## a free-standing (100) film of 6 cation layers cut from polar orthorhombic (Pca21) ZrO2, polar axis c, 1×2 cell, bare, doped with 1 Sr for Zr and 1 O vacancy per 51 Å² cell, dopants in the second cation layer
LDA on r²SCAN+rVV10 geometries results
remark: not checked against measurements; includes a move of the O vacancy to the surface
ΔE_sol (host + rock-salt SrO → doped host + monoclinic ZrO2): 0.176 eV per Sr
change in the vacuum level difference across the slab relative to the undoped slab (surface closer to the dopants minus surface farther away): -0.20 eV